crystal; space group; system; functional; result
L21 Fe2VSi; -; -; DFT-r2SCAN; net magnetic moment μ 0.00 μB per atom
Nb4 Ni4 O24 Sb3 Ta1; P-1; -; r²SCAN+U; net magnetic moment μ 0.00 μB per atom
Ru1 Te4 W2 (100); P-1; -; r²SCAN+rVV10; surface formation energy 0.42 J m⁻²
Ga1 La2 N2 Zn1; P4mm; -; DFT-r2SCAN; computed energy band gap 0.00 eV
Cr2 Mg3 O12 Si3; Ia-3d; -; r²SCAN+U; ΔEf -2.92 eV per atom
Ge1 Pa1; C2/m; no spin; DFT-r2SCAN; ΔEf -0.45 eV per atom
Ti5BeSb3; P63/mcm; no spin; r²SCAN+rVV10; "ρ_calc 6.68 g/cc; cohesive energy (E_coh) 4.68 eV per atom; DOS(EF) 0.436 per eV per atom"
Ag1 Au1 In2 S4; I-4; -; DFT-r2SCAN; ΔEf -0.48 eV per atom
B1 Pt3 Sc1; Pma2; -; DFT-r2SCAN; "ρ_calc 14.33 g/cc; cohesive energy (E_coh) 6.35 eV per atom; DOS(EF) 0.24 per eV per atom"
S4 Sc3; I4/mmm; -; DFT-r2SCAN; "spin polarization of the current (negative for minority spin) 0.00 %; min. plasma freq. over all directions 3.10 eV; ħω_p (largest principal component) 3.85 eV; resistivity–MFP product 23.3 10⁻¹⁶ Ω m²; ρλ figure of merit along the optimum axis 21.4 10⁻¹⁶ Ω m²; worst-axis ρλ product 28.5 10⁻¹⁶ Ω m²"
Si3 Ti1 W4; I4/mcm; -; DFT-r2SCAN; volume 14.4 Å3/atom
Cu1 Ni4 O5; P-1; -; r²SCAN+U; net magnetic moment μ 0.00 μB per atom